DFT results

aqueous-phase hydrolysis of the Si-O linkage by H₃O⁺ in the Si(CH₃)₃-OSiH₃ cluster representing a low-κ organosilicate dielectric, reactants plus 3 explicit H2O, etchant conc. 1 M, direct non-adduct route; LC-ωPBE-D3(BJ)/SMD//B3LYP-D4 (remark: this method missed its lab check; the change with temperature is unreliable; probably too high, as the hydronium must stay beside the bond); decadic logarithm of the Eyring–Polanyi rate per bond in s⁻¹ at 80 °C with etchant at 1 mol dm⁻³ -2.7; decadic logarithm of the Eyring–Polanyi rate per bond in s⁻¹ at 160 °C with etchant at 1 mol dm⁻³ -1.3
H₃O⁺-assisted cleavage of the Si–N bond of Si(NH₂)₂F-NHSiH₃ (a Si3N4 model cluster) by HF in water, 1 M pre-complexed etchant, +3 explicit H2O, associative route; ωB97M-V/C-PCM//B3LYP-D4 (remark: this method missed its lab check; the change with temperature is unreliable; probably overstates the barrier, as another protonated group would leave first; ωB97M-V's Si-N barriers are far below those from measured etch rates); log10 of the Eyring rate constant per bond (s⁻¹) at 80 °C and 1 M preassociated etchant 7.6
reaction Si(OH)₃-SiH₂OH + F⁻ (Si-Si cleavage, aqueous, Si cluster model), with 3 extra explicit water molecules and 1 M etchant, via an associative route; DLPNO-CCSD(T)/CBS//B3LYP-D4 plus ωB97M-V/SMD solvation (remark: this method missed its lab check; the change with temperature is unreliable; a lower path may exist); decadic logarithm of the Eyring–Polanyi rate per bond in s⁻¹ at 80 °C with etchant at 1 mol dm⁻³ 1.7
aqueous reaction of H₂SO₄ with Ti(OH)₃-NHTi(OH)₃ (a model cluster for the oxidised surface of titanium nitride) that breaks the Ti–N bond, extra explicit H2O: 3, etchant: 1 mol/L, preassociated, pathway: metal binds incoming ligand first; PBE0-D3(BJ)/SMD//B3LYP-D4 (remark: this method missed its lab check; the change with temperature is unreliable; rough, as its top isn't a saddle; the metal has fewer neighbors than in many solids, so may react far more easily than its film; the metal may hold too few waters; ωB97M-V's barriers on metals are below measured ones; forms with a further bridge, which can be much lower, were left out); log10 of the Eyring rate constant per bond (s⁻¹) at 80 °C and 1 M preassociated etchant 7.4; log10 of the Eyring rate constant per bond (s⁻¹) at 160 °C and 1 M preassociated etchant 8.7
the aqueous cleavage of the Si-N bond of Si(NH2)2(OH)-N(SiH3)2 (a cluster model of silicon nitride) by acid hydrolysis with H3O⁺, 3 further explicit waters, etchant at 1 mol/L, associative path; DLPNO-CCSD(T)/CBS//B3LYP-D4 plus ωB97M-V/SMD solvation (remark: this method missed its lab check; the change with temperature is unreliable; probably overstates the barrier, as another protonated group would leave first; ωB97M-V's Si-N barriers are far below those from measured etch rates); decadic logarithm of the Eyring–Polanyi rate per bond in s⁻¹ at 80 °C with etchant at 1 mol dm⁻³ -0.3; decadic logarithm of the Eyring–Polanyi rate per bond in s⁻¹ at 160 °C with etchant at 1 mol dm⁻³ 1.7
aqueous cleavage of the Si-O bond of Si-OH at a corner of the cube Si8O12, whose other corners bear H (a cluster model of SiO2) by HF with H3O⁺, 1 M pre-complexed etchant, +3 explicit H2O, associative route; LC-ωPBE-D3(BJ)/SMD//B3LYP-D4 (remark: this method missed its lab check; the change with temperature is unreliable); log10 of the Eyring rate constant per bond (s⁻¹) at 80 °C and 1 M preassociated etchant 0.6
Ge–Si bond-breaking step in the wet etching of SiGe (modeled by the Ge(SiH₃)(OH)₂-SiH₃ cluster) by aqueous HF with HCl, 1 M pre-complexed etchant, +3 explicit H2O, associative route; ωB97M-V/C-PCM//B3LYP-D4 (remark: this method missed its lab check; the change with temperature is unreliable; ωB97M-V's barriers for Ge and SiGe are far above those from measured etch rates); log10 of the Eyring rate constant per bond (s⁻¹) at 80 °C and 1 M preassociated etchant -10.5
Si–Br bond-breaking reaction of SiH₃-Br with water in the aqueous phase, in neat water with 3 additional explicit waters, associative route; ωB97M-V/C-PCM//B3LYP-D4 (remark: this method missed its lab check; the change with temperature is unreliable; rough, as its top isn't a saddle); log10(k_Eyring/s⁻¹) per bond at 80 °C in pure water 8.3; log10(k_Eyring/s⁻¹) per bond at 160 °C in pure water 8.2
the aqueous cleavage of the Y-O bond of Y(OH)2(H2O)-OY(OH)2(H2O) (a cluster model of Y2O3) by HF, 3 further explicit waters, etchant at 1 mol/L, a path on which the metal first binds the new group; r2SCAN-D4/SMD//B3LYP-D4 (remark: this method missed its lab check; the change with temperature is unreliable; the metal has fewer neighbors than in many solids, so may react far more easily than its film; the metal may hold too few waters; ωB97M-V's barriers on metals are below measured ones; forms with a further bridge, which can be much lower, were left out); decadic logarithm of the Eyring–Polanyi rate per bond in s⁻¹ at 80 °C with etchant at 1 mol dm⁻³ 8.1
aqueous-phase Ge–H bond cleavage by H2O in a GeH(GeH₃)₂–H cluster representing germanium, direct pathway with no adduct intermediate, in pure water, 6 extra water molecules treated explicitly; PBE0-D3(BJ)/SMD//B3LYP-D4 (remark: this method missed its lab check; the change with temperature is unreliable; ωB97M-V's barriers for Ge and SiGe are far above those from measured etch rates); log10(k_Eyring/s⁻¹) per bond at 80 °C in pure water -16.0; log10(k_Eyring/s⁻¹) per bond at 160 °C in pure water -12.2
reaction in water of the OH⁻ anion with the silicon nitride model compound Si(NH₂)₃-NHSiH₃ to break the Si–N bond, with 3 extra explicit water molecules and 1 M etchant, via an associative route; r2SCAN-D4/SMD//B3LYP-D4 (remark: this method missed its lab check; the change with temperature is unreliable; ωB97M-V's Si-N barriers are far below those from measured etch rates); decadic logarithm of the Eyring–Polanyi rate per bond in s⁻¹ at 80 °C with etchant at 1 mol dm⁻³ 2.3
Si-H bond breaking by aqueous OH⁻ etchant on silicon (Si(SiH₃)₂(OH)-H cluster model), with 3 extra explicit water molecules and 1 M etchant, via an associative route; DLPNO-CCSD(T)/CBS//B3LYP-D4 plus ωB97M-V/SMD solvation (remark: this method missed its lab check; the change with temperature is unreliable); decadic logarithm of the Eyring–Polanyi rate per bond in s⁻¹ at 80 °C with etchant at 1 mol dm⁻³ 2.6
aqueous wet-etch step in which HF breaks the Si-Cl bond of Si(SiH₃)₃-Cl (a cluster model for silicon previously etched with a halogen), with 3 extra explicit water molecules and 1 M etchant, via an associative route; PBE0-D3(BJ)/SMD//B3LYP-D4 (remark: this method missed its lab check; the change with temperature is unreliable; rough, as its top isn't a saddle; a lower path may exist); decadic logarithm of the Eyring–Polanyi rate per bond in s⁻¹ at 80 °C with etchant at 1 mol dm⁻³ 1.3
breaking of the Si-O bond in a cluster model of SiO₂, Si(OH)₃-OSiH₃, on reaction with HF in the aqueous phase, 1 further explicit water, etchant at 1 mol/L, associative path; ωB97M-V/C-PCM//B3LYP-D4 (remark: this method missed its lab check; the change with temperature is unreliable); decadic logarithm of the Eyring–Polanyi rate per bond in s⁻¹ at 80 °C with etchant at 1 mol dm⁻³ -0.5
cleavage of the Si–H bond in the Si(SiH₃)₃–H cluster model of silicon by F⁻ in aqueous solution, reactants plus 3 explicit H2O, etchant conc. 1 M, direct non-adduct route; ωB97M-V/C-PCM//B3LYP-D4 (remark: this method missed its lab check; the change with temperature is unreliable); decadic logarithm of the Eyring–Polanyi rate per bond in s⁻¹ at 80 °C with etchant at 1 mol dm⁻³ -9.4
the aqueous cleavage of the Si-O bond of SiF3-OSi(OH)F2 (a cluster model of SiO2) by water, 3 further explicit waters, in pure water, associative path; PBE0-D3(BJ)/SMD//B3LYP-D4 (remark: this method missed its lab check; the change with temperature is unreliable); log10(k_Eyring/s⁻¹) per bond at 80 °C in pure water 8.8; log10(k_Eyring/s⁻¹) per bond at 160 °C in pure water 7.8